Relaxed structures from a DFT study of Mo substituting for Ni at the Σ11 (113)[1-10] symmetric tilt grain boundary in fluorite NiSi2

They can include metastable forms and reference structures, such as a clean host or a free molecule. Learned potentials proposed many of the starting structures, and made any amorphous part.

A slab (MoNi41Si84), relaxed in r2SCAN with the first 21 atoms held:
126
Lattice="5.7128 -6.3158 0 5.7128 6.3158 0 0 0 35.05" pbc="T T F"
Ni 3.911 -2.376 16.39
Ni 7.72 -2.376 16.39
Ni 5.816 3.94 16.39
Si 3.719 -0.104 16.989
Si 7.528 -0.104 16.989
Si 5.624 6.212 16.989
Si 3.239 -3.394 18.323
Si 7.047 -3.394 18.323
Si 5.179 -1.893 18.329
Si 8.988 -1.893 18.329
Ni 1.791 0.472 18.328
Ni 5.599 0.472 18.328
Ni 9.408 0.472 18.328
Si 5.143 2.922 18.323
Si 7.084 4.423 18.329
Si 3.718 -0.099 19.673
Si 7.527 -0.099 19.673
Si 5.623 6.217 19.673
Ni 3.9 -2.373 20.252
Ni 7.709 -2.373 20.252
Ni 5.804 3.943 20.252
Si 5.75 -2.817 6.496
Si 3.846 3.499 6.496
Si 7.654 3.499 6.496
Ni 1.942 -0.484 6.908
Ni 5.751 -0.484 6.908
Ni 9.56 -0.484 6.908
Si 1.936 1.873 7.083
Si 5.745 1.873 7.083
Si 9.554 1.873 7.083
Si 5.752 -6.231 7.939
Si 3.847 0.084 7.938
Si 7.656 0.084 7.938
Ni 5.746 -3.96 8.575
Ni 3.842 2.356 8.575
Ni 7.65 2.356 8.575
Si 1.94 -1.662 8.81
Si 5.749 -1.662 8.81
Si 9.558 -1.662 8.81
Si 3.842 -3.407 9.694
Si 7.65 -3.407 9.694
Si 5.746 2.909 9.694
Ni 3.845 -1.092 10.037
Ni 7.654 -1.091 10.037
Ni 5.75 5.224 10.038
Si 5.742 -5.144 10.489
Si 3.838 1.171 10.489
Si 7.646 1.171 10.489
Si 1.941 -0.553 11.232
Si 5.75 -0.553 11.231
Si 9.558 -0.553 11.231
Ni 1.931 1.722 11.746
Ni 5.74 1.722 11.745
Ni 9.548 1.723 11.745
Si 3.85 -2.287 12.031
Si 7.659 -2.287 12.03
Si 5.755 4.028 12.031
Si 5.74 -4.033 12.956
Si 3.836 2.283 12.956
Si 7.644 2.283 12.956
Ni 1.946 -1.726 13.213
Ni 5.754 -1.727 13.212
Ni 9.563 -1.726 13.212
Si 1.932 0.532 13.733
Si 5.741 0.531 13.732
Si 9.55 0.531 13.733
Si 3.847 -1.198 14.478
Si 7.655 -1.198 14.478
Si 5.751 5.118 14.478
Ni 5.735 -5.24 14.96
Ni 3.83 1.075 14.959
Ni 7.639 1.075 14.957
Si 5.787 -2.893 15.27
Si 3.883 3.422 15.27
Si 7.692 3.422 15.271
Si 1.906 1.608 16.232
Si 5.714 1.607 16.232
Si 9.522 1.607 16.232
Si 1.896 1.615 20.423
Si 5.715 1.612 20.423
Si 9.505 1.609 20.422
Si 5.776 -2.873 21.394
Si 3.869 3.441 21.396
Si 7.681 3.398 21.352
Ni 5.705 -5.222 21.691
Ni 3.839 1.094 21.694
Ni 7.631 1.062 21.692
Si 3.855 -1.187 22.163
Si 7.644 -1.202 22.19
Si 5.716 5.13 22.165
Si 1.92 0.515 22.872
Si 5.747 0.546 22.957
Si 9.526 0.544 22.959
Ni 1.932 -1.754 23.347
Ni 5.752 -1.699 23.462
Ni 9.542 -1.703 23.463
Si 5.699 -4.006 23.694
Si 3.852 2.307 23.697
Si 7.634 2.284 23.684
Si 3.819 -2.254 24.605
Si 5.762 4.061 24.61
Si 7.648 -2.254 24.725
Ni 1.915 1.711 24.8
Ni 5.775 1.759 24.93
Ni 9.493 1.762 24.93
Si 1.936 -0.534 25.281
Si 5.807 -0.548 25.505
Si 9.494 -0.547 25.502
Si 5.684 -5.077 26.127
Si 3.869 1.24 26.119
Si 7.639 1.186 26.296
Ni 3.775 -0.978 26.467
Ni 5.811 5.338 26.473
Si 7.631 -3.726 26.874
Si 3.819 -3.27 27
Si 5.76 3.042 27.003
Mo 7.658 -1.311 27.116
Ni 5.752 -3.778 28.008
Si 1.936 -1.349 27.985
Ni 3.809 2.555 27.988
Si 5.387 -1.436 28.083
Si 9.914 -1.433 28.1
Ni 7.648 2.657 28.094
Si 5.859 -6.073 28.562
Si 3.728 0.248 28.552
Si 7.67 0.539 28.716

A slab (MoNi41Si84), relaxed in r2SCAN with the first 21 atoms held:
126
Lattice="5.7128 -6.3158 0 5.7128 6.3158 0 0 0 35.05" pbc="T T F"
Ni 3.911 -2.376 16.39
Ni 7.72 -2.376 16.39
Ni 5.816 3.94 16.39
Si 3.719 -0.104 16.989
Si 7.528 -0.104 16.989
Si 5.624 6.212 16.989
Si 3.239 -3.394 18.323
Si 7.047 -3.394 18.323
Si 5.179 -1.893 18.329
Si 8.988 -1.893 18.329
Ni 1.791 0.472 18.328
Ni 5.599 0.472 18.328
Ni 9.408 0.472 18.328
Si 5.143 2.922 18.323
Si 7.084 4.423 18.329
Si 3.718 -0.099 19.673
Si 7.527 -0.099 19.673
Si 5.623 6.217 19.673
Ni 3.9 -2.373 20.252
Ni 7.709 -2.373 20.252
Ni 5.804 3.943 20.252
Si 5.78 -2.797 6.513
Mo 9.563 -0.501 6.543
Si 3.851 3.388 6.541
Si 7.624 3.523 6.514
Ni 1.884 -0.49 6.918
Ni 5.809 -0.494 6.919
Si 1.897 1.828 7.106
Si 5.785 1.822 7.112
Si 9.559 1.998 7.06
Si 3.846 0.033 7.925
Si 5.693 -6.225 7.977
Si 7.715 0.087 7.974
Ni 5.755 -3.939 8.59
Ni 3.842 2.319 8.567
Ni 7.644 2.378 8.585
Si 9.56 -1.624 8.724
Si 1.927 -1.645 8.824
Si 5.766 -1.647 8.825
Si 3.843 -3.41 9.699
Si 7.672 -3.4 9.687
Si 5.728 2.915 9.687
Ni 3.847 -1.105 10.041
Ni 7.666 -1.095 10.051
Ni 5.742 5.22 10.052
Si 5.732 -5.146 10.49
Si 3.837 1.156 10.489
Si 7.657 1.17 10.488
Si 1.941 -0.556 11.236
Si 5.754 -0.557 11.236
Si 9.559 -0.554 11.23
Ni 1.929 1.719 11.739
Ni 5.743 1.717 11.738
Ni 9.549 1.721 11.755
Si 3.851 -2.29 12.035
Si 7.662 -2.292 12.033
Si 5.752 4.023 12.033
Si 3.837 2.282 12.95
Si 5.742 -4.032 12.957
Si 7.642 2.282 12.957
Ni 1.945 -1.73 13.217
Ni 5.756 -1.728 13.216
Ni 9.564 -1.731 13.216
Si 1.932 0.528 13.73
Si 5.744 0.529 13.73
Si 9.55 0.527 13.734
Si 3.847 -1.199 14.479
Si 7.656 -1.198 14.479
Si 5.75 5.117 14.479
Ni 5.736 -5.241 14.959
Ni 3.832 1.075 14.952
Ni 7.639 1.075 14.96
Si 5.787 -2.894 15.272
Si 3.883 3.42 15.273
Si 7.691 3.422 15.272
Si 1.907 1.608 16.23
Si 5.713 1.608 16.231
Si 9.523 1.608 16.23
Si 1.896 1.614 20.426
Si 5.703 1.614 20.426
Si 9.513 1.614 20.426
Si 5.775 -2.888 21.382
Si 3.871 3.427 21.382
Si 7.679 3.428 21.382
Ni 5.724 -5.226 21.699
Ni 3.819 1.089 21.7
Ni 7.628 1.089 21.699
Si 3.832 -1.188 22.165
Si 7.641 -1.188 22.164
Si 5.736 5.128 22.164
Si 1.921 0.549 22.94
Si 5.73 0.549 22.939
Si 9.538 0.549 22.939
Ni 1.93 -1.715 23.413
Ni 5.739 -1.716 23.413
Ni 9.547 -1.715 23.413
Si 5.727 -4.015 23.711
Si 3.822 2.301 23.712
Si 7.631 2.301 23.711
Si 3.834 -2.264 24.616
Si 7.643 -2.265 24.616
Si 5.738 4.051 24.616
Ni 1.918 1.76 24.918
Ni 5.727 1.76 24.918
Ni 9.535 1.76 24.918
Si 1.93 -0.529 25.398
Si 5.738 -0.529 25.398
Si 9.547 -0.529 25.398
Si 5.728 -5.103 26.185
Si 3.824 1.212 26.185
Si 7.633 1.212 26.185
Ni 3.834 -1.062 26.528
Ni 7.643 -1.062 26.528
Ni 5.739 5.254 26.528
Si 3.832 -3.352 27.045
Si 7.64 -3.353 27.045
Si 5.736 2.963 27.045
Si 1.925 -1.544 27.978
Si 5.733 -1.544 27.979
Si 9.542 -1.544 27.978
Ni 5.735 -3.907 28.075
Ni 3.831 2.409 28.075
Ni 7.64 2.409 28.075
Si 5.738 -6.202 28.563
Si 3.834 0.113 28.563
Si 7.643 0.114 28.562
